[r2SCAN on HSE06 geometries] 4H-SiC (P63mc), Al on Si's site next to Si on C's site, 4H polytype, charge 0, spin 1/2, on the quasi-cubic site of C and the quasi-cubic site of Si, about C3v symmetry, nucleus: Si with 3 Si at 2.16 to 2.17 Å and 1 Al at 2.36 Å, part of the defect and with the most spin (remark: the isotropic part lacks core polarization): Fermi-contact hyperfine coupling a for silicon-29 = -145 MHz, axial component b of the ²⁹Si hyperfine tensor (A∥ = a + 2b) = -60.1 MHz
[r2SCAN on HSE06 geometries] diamond cubic Si, manganese in an interstitial position paired with a substitutional gallium impurity, charge +1, spin 5/2, about C3v symmetry, nucleus: Si with 4 Si at 2.34 to 2.36 Å, 4.86 Å from the atom with the most spin, mean of 3 alike (remark: the isotropic part lacks core polarization): Fermi-contact hyperfine coupling a for silicon-29 = -4.85 MHz, axial component b of the ²⁹Si hyperfine tensor (A∥ = a + 2b) = -0.94 MHz